Calculated properties

We ran PBEsol on BaSr$_{2}$As$_{2}$ (P$\bar{3}$m1) and found that its volume is 35.1 Å³/atom.